At the PET-MAD-S 1.6 (machine-learned potential) level, Hf₂Mo₂C₃N in R3m, no. 160 shows a lowest optical phonon frequency at Γ (imaginary shown as negative) of 76.34 cm^-1. At the MACE-MPA-0+D3(BJ) (machine-learned potential) level, SnSiO₄ in Cmmm, no. 65 (at p = 2 GPa) shows a lowest optical phonon frequency at Γ (imaginary shown as negative) of 129.3 cm^-1. According to RPBE, C₃Si in P-4m2, no. 115 ((001) plane strained biaxially by +2%, remaining dimensions unchanged) has a lowest optical phonon frequency at Γ (imaginary shown as negative) of 470.4 cm^-1 and a mean high-frequency relative permittivity of 7.239. At the LDA level, Ag₃SBr in R3, no. 146 shows a lowest optical phonon frequency at Γ (imaginary shown as negative) of 62.31 cm^-1.